crystal, symmetry, method, magnon bandwidth from linear-response theory [meV], Curie-Weiss temperature from linear response [K], linear-response magnon speed [km/s]
SrVH2O, I4/mcm, r2SCAN linear response, 159, -765, 70.5